First-principles data

When CH3C(CH3)CH3 adsorbed on Ru(10-11) is calculated with r2SCAN+rVV10//rev-vdW-DF2 (remark: the same calculation in rev-vdW-DF2 missed its lab check), the formation energy ΔEf with respect to gaseous CH₄ and H₂ is 2.00 eV.
We ran r2SCAN on the F_O defect in amorphous InGaZnO₄ with a low mass density of 4.75 g cm⁻³ (O site, original bond lengths Ga–O 1.88 Å, In–O 2.10 and 2.22 Å, Zn–O 2.47 Å, EF at the CBM, referenced to ½F₂ and ½O₂) (remark: a learned potential made the glass; not checked against measurements; one site in one model; may include the glass's own relaxation) and found that its defect formation energy E^f[X^q] for q = +1 is -0.77 eV.
We ran rev-vdW-DF2 on the Rh(C₂H₄)/Rh(111) adsorption system (remark: this method missed its lab check) and found that its formation energy E_f with respect to solid rhodium and gaseous CH₄ and H₂ is 2.29 eV.
When the Zn(C₂H₅)₂F/Mo(110) adsorption system is calculated with RPBE//rev-vdW-DF2 (remark: the same calculation in rev-vdW-DF2 missed its lab check; a bond is so stretched that an adsorbate may be little more than its pieces; some starts fell apart, so it may be short-lived), the E_f (vs. Zn(s), CH₄(g), HF(g), H₂(g)) is 2.78 eV.